Computed values

- near-interface V_N in a pseudomorphic Al₀.₅Ga₀.₅N/GaN(0001) heterostructure, interface 2: N-polar GaN(000-1) against Al₀.₅Ga₀.₅N, site 6.1 Å into GaN with 4 Ga neighbours: HISS (remark: one site in one model; shallow levels aren't counted) equilibrium trap charge state with the Fermi level at E_v of GaN 3 e, equilibrium charge state with E_F at the conduction band edge of GaN -1 e